Simulation summary

With DFT (PBEsol), we obtain for BaHfSb2O8 (C2/m) a bulk elastic modulus of 38 GPa.
With MACE-MPA-0 (machine-learned potential), we obtain for Ca4Cu (Pm-3m) a bulk elastic modulus of 21 GPa.
With PET-MAD-S 1.6 (machine-learned potential), we obtain for intermetallic Zn7Al (#225) a bulk elastic modulus of 73 GPa.
With DFT (PBEsol), we obtain for Pd3PtTe4 (palladium platinum telluride) (#12) a bulk elastic modulus of 121 GPa.
With SOGGA, we obtain for intermetallic CaSc2Ir3 (#123) a bulk elastic modulus of 142 GPa.
With PET-OMAD-S (machine-learned potential), we obtain for Mg4Cu3AgSb4 (magnesium copper silver antimonide) (#215) a bulk elastic modulus of 67 GPa.
With PET-OMAD-S (machine-learned potential), we obtain for CaInGe (P3m1) a bulk elastic modulus of 36 GPa.
With rVV10, we obtain for Hf2 S1 Se5 Zr1 (#8) a bulk elastic modulus of 36 GPa.
Calculations on SrMnAs (P4/nmm) with rVV10 (remark: not the ground state) yield a bulk elastic modulus of 39 GPa.
Calculations on intermetallic Nb2RuAl3 (#166) with hybrid DFT (HSE06) yield a bulk elastic modulus of 182 GPa.
With hybrid DFT (HSE06), we obtain for Mn2RhGe (manganese rhodium germanide) (#123) a bulk elastic modulus of 116 GPa.
Calculations on Ga2 Ge3 Lu2 O14 Si1 (#12) with SevenNet-0 (machine-learned potential) yield a bulk elastic modulus of 213 GPa.
Calculations on BaPb2MgO (barium lead magnesium oxide) (#123) with MACE-MPA-0 (machine-learned potential) yield a bulk elastic modulus of 45 GPa.
With DFT (PBEsol), we obtain for YCuZn (Cmcm) a bulk elastic modulus of 86 GPa.
With MACE-MPA-0 (machine-learned potential), we obtain for Cd3ZnTe2S2 (Pmm2) a bulk elastic modulus of 44 GPa.
With hybrid DFT (HSE06), we obtain for Ba3Au2Cd2As4 (barium gold cadmium arsenide) (#164) a bulk elastic modulus of 53 GPa.
With PET-OMat-S (machine-learned potential), we obtain for Cl2 F2 K1 V1 (#123) a bulk elastic modulus of 44 GPa.
Calculations on CaLaAgSeTe2 (Cmcm) with PET-OMat-S (machine-learned potential) yield a bulk elastic modulus of 41 GPa.
Calculations on C3 Ge1 Si3 Sn1 (#8) with SevenNet-0 (machine-learned potential) yield a bulk elastic modulus of 150 GPa.
Calculations on intermetallic SrMg2Y (#225) with DFT (LDA) yield a bulk elastic modulus of 33 GPa.
With MACE-MPA-0 (machine-learned potential), we obtain for Ti3S (titanium sulfide) (#63) a bulk elastic modulus of 140 GPa.
With PET-OMAD-S (machine-learned potential), we obtain for Al3NP2 (Imm2) a bulk elastic modulus of 106 GPa.
Calculations on Mg2ScNbO6 (magnesium scandium niobium oxide) (#146) with SevenNet-0 (machine-learned potential) yield a bulk elastic modulus of 155 GPa.
Calculations on Br6 Li2 Te1 (#162) with MACE-MPA-0+D3(BJ) (machine-learned potential) yield a bulk elastic modulus of 18 GPa.